DFT results

Compound; Space group; System; Functional; Remark; Average electron effective mass [mₑ]; experimental value
MgZnC; P4222; -; LDA; -; 0.10; -
2H-tungsten diselenide; P6_3/mmc, #194; [1-100], [11-20] shear strain component = +3.38%; r2SCAN; doubtful; 0.52; -
Cu2Al2SeTe3; C2; -; SG4; -; 0.12; -
N2Se3O; Cc, #9; -; r²SCAN+D3(BJ); doubtful; 2.73; -
SrTiIrGa; F-43m, #216; -; LDA; doubtful; 0.94; -
Cs2NaYbCl6; Fm-3m, #225; (001) in-plane biaxial strain of +2.4%; rSCAN; -; 0.85; -
Ga3Al2P4Sb; Cm; -; LAK; doubtful; 0.42; -
RbIBr6; R-3m, #166; -; LDA; doubtful; 0.18; -
AsOF; Cc, #9; (100) in-plane biaxial strain of +3%; rVV10; -; 0.76; -
Li4H16As3PC4O12; P1, #1; -; r²SCAN+D3(BJ); -; 0.58; -
Be2SnGePAs3; P1, #1; under an applied pressure of 0.5 GPa; GLLB-SC; -; 0.33; -
Au2AsPO8; P-4; -; TM; doubtful; 3.12; -
delafossite AgAlO2; R-3m; -; r2SCAN; -; 0.52; -
ScGaH4F2; I4/mmm, #139; -; r2SCAN; -; 1.26; -
ScY2GaN4; Cmmm, #65; -; LAK; -; 0.33; -
C18H10Cl2O2S2; P-1, #2; uniaxially strained by -1.2% along [100]; TASK; doubtful; 6.58; -
C30H18; P2_1/c, #14; under an applied pressure of 2 GPa; HSE06+D3; -; 1.70; -
SbInSeTe2; R3m, #160; -; r²SCAN+D3(BJ); doubtful; 0.22; -
Sn2PtS3Se3; P3m1, #156; -; r²SCAN+D3(BJ); -; 0.42; -
SrSbS4; P-1, #2; -; r2SCAN; -; 0.46; -
YLuTi2O7; C2, #5; -; mBJ; doubtful; 4.16; -
zinc metastannate; Amm2, #38; -; HSE06; -; 0.29; -
krypton; Fm-3m, #225; (111) in-plane biaxial strain of +2%; HSE06+D3; -; 0.53; unstrained Kr (solid, Fm-3m): electron mass 0.5 m_e (from Wannier series of methyl iodide impurity, impurity absorption spectra)
Mg6TiO8; Fm-3m; +2% uniaxial strain along [001], other dimensions held; HSE06; doubtful; 2.85; -